Simulation summary

Crystal; Space group; Functional; Calculated electronic band gap [eV]
LuMoN3; R3c; PBEsol+DMFT; 1.89